## RbCsAg2Au2P2 (C2, #5)
HSE06 results
remark: doubtful: it includes the strain energy of another functional's geometry
energy relative to the composition-weighted average of RbCsAu4P2 and RbCsAg4P2 in their I-4m2 forms: -3.458 meV per atom

## POF (Pna21, #33)
GW (G0W0 from PBEsol) results
calculated electronic band gap: 6.24 eV

## Sn3S2Se4 (P-3m1, #164), biaxial ε∥ = +3%, (0001) plane
HSE06+D3 results
remark: without LO-TO splitting
highest optical phonon frequency at Γ: 314 cm^-1

## Mn2FeGe (F-43m)
HSE03 results
calculated electronic band gap: 0.00 eV